KNaPdSe2 [Cmc2_1], aluminum incorporated on the palladium sublattice, 1 out of 6 by r²SCAN+rVV10 => theoretical largest gap near E_F 1.145 eV, theoretical occupied-unoccupied gap 0.000 eV
TiAu2Al [P4/mmm], (110)-oriented surface, 6.5-Å-thick slab by PBEsol+DMFT => largest screened d-shell local moment in the paramagnetic phase 0.803 μB, largest instantaneous d-shell magnetic moment 1.812 μB, quasi-particle mass in units of the bare band mass 1.538
Li2SrSe2 [P-3m1], (11-20)-oriented surface, 8.6-Å-thick slab by r²SCAN => electron affinity 1.71 eV
La2Ni3P4 [P-4m2], neutral Ni vacancy (site 2 of 3), 36-atom cell by HSE06 => density of electronic states g(E) within roughly 0.4 eV on either side of the Fermi level 0.294 states/eV per atom